Crystal  Space group  System  Method  Result  experimental value
monoclinic Be1 Ca8 O16 Zn7 (111) surface  Cm  -  DFT (r2SCAN)  surface formation energy 1.13 J/m2  -
trigonal ordered AlSe0.5S0.5  P3m1  -  rev-vdW-DF2  mass per unit volume 2.62 g/cm^3; energy above the lowest-energy combination of other phases 276 meV per atom  -
monoclinic Co2 Se3 V1  P2_1/m  -  r²SCAN+rVV10  average volume per atom 19.3 A^3/atom  -
ScCoAl5  P4/mmm  -  DFT (r2SCAN)  magnetization M 0.00 μ_B/atom  -
tetragonal Ca1 Pb1 Se2  P4/mmm  -  r²SCAN+rVV10  magnetization M 0.00 μ_B/atom  -
rhombohedral Cl6 Na2 Zr1  R-3  -  HSE06+D3  ΔEf -2.08 eV/atom  Cl6 Na2 Zr1 (P-3m1): formation enthalpy -1835 kJ/mol, or -2.113 eV/atom (298 K)
Ag2BeSiS4  I-4  -  hybrid DFT (HSE06)  computed Eg^dir 3.53 eV; computed band gap with SOC 3.38 eV  -
hexagonal Ni1 P1 Pd1 (21-31) surface  P-62m  no spin  DFT (r2SCAN)  surface formation energy 1.00 J/m2  -